According to r²SCAN+D4, the (100) surface of MgZnO2 (Pmma) (6.4 Å film) has an ionization energy of 5.27 eV.
At the PBEsol level, trigonal TaNbCAs (P3̄m1) shows a density of states within about 0.4 eV of the Fermi level of 0.340 states/eV per atom.
According to r2SCAN, cubic Cu₃NiTe₄ (P4̄3m) has a density of states within about 0.4 eV of the Fermi level of 0.707 states/eV per atom, a shear modulus (Hill average) of 11.84 GPa, a Young's modulus (Hill average) of 31.43 GPa, an elastic constant C11 of 40.77 GPa, an elastic constant C12 of 25.12 GPa and an elastic constant C44 of 15.63 GPa.
According to r2SCAN, tetragonal LaY₂Li₃ (P4/mmm) has a density of states within about 0.4 eV of the Fermi level of 1.187 states/eV per atom.
According to PBEsol, WCo2Al (P4/mmm) has a density of states within about 0.4 eV of the Fermi level of 0.570 states/eV per atom.
At the WC level, a Bi dopant on a Te site (4-fold site) in hexagonal K₆InTe₄Cl (P6₃mc) (1 in 16) shows a calculated widest gap near the Fermi level of 1.354 eV and a calculated gap between filled and empty levels of 0.000 eV.
At the r2SCAN level, tetragonal Mg₃Sc₄Al (P4/mmm) shows a volume of 22.2 Å³/atom.
According to GFN1-xTB (tight binding), GeSiC3 (Cm) has a density of states within about 0.4 eV of the Fermi level of 0.076 states/eV per atom.